With DFT (r2SCAN), we obtain for Cs2CdBr4 (cesium tetrabromocadmate) (Pnma, orthorhombic) a magnetic moment of 0.00 μB per atom.
Calculations on ZrRh2Cu (P4/mmm) with DFT (r2SCAN) yield a magnetic moment of 0.00 μB per atom.